When AlRh3Ti2 (P-3m1) is calculated with r2SCAN meta-GGA, the orbital-resolved DOS at EF for Ti 3d (eV⁻¹ per Ti atom) is 1.06, the orbital-resolved DOS at EF for Rh 4d (eV⁻¹ per Rh atom) is 0.66 and the orbital-resolved DOS at EF for Al 3p (eV⁻¹ per Al atom) is 0.26.